Simulation summary

Formula & Symmetry & Case & Functional & Remark & Substitution energy E$_{sub}$ [eV] \\
\hline
Ti$_{4}$BiN$_{2}$S & #187 & point defect Sn$_\text{Ti}$ (site 1 of 2), 1/16 substitution & DFT (PBEsol) & - & 6.09 \\
Mn5Si3-type Zr$_{5}$Si$_{3}$ & #193 & point defect Nb$_\text{Zr}$ (8-fold site), 1/20 substitution & hybrid DFT (HSE06) & - & 0.02 \\
TaCl4 & C2/m & Nb substituting for Ta, 1 in 12 & mBEEF & doubtful: it includes the strain energy of another functional's geometry & -0.18 \\
Pt11Al5 & P2/m & Ir substituting for Pt (site 1 of 7), 1 in 22 & vdW-DF2 & doubtful: it includes the strain energy of another functional's geometry & 0.57 \\